Computed values

crystal & case & theory & remark & ¹⁷O NMR quadrupolar coupling parameter C_Q [MHz] \\
\hline
a-InGaZnO$_{4}$ model prepared by cooling at 270 K/ps & O atom (bonded to 2 In and 1 Ga; 3.42 Å from the defect) at an O vacancy (charge 0; the missing O was bonded to 1 In, 1 Ga and 1 Zn; nearest metals Ga at 1.6 Å, In at 2.4 Å, Zn at 2.5 Å, Zn at 2.8 Å and In at 3.0 Å) & HSE06 on r2SCAN geometries & such values missed their lab check; a learned potential made the glass; it may ionize in a larger cell & 5.71 \\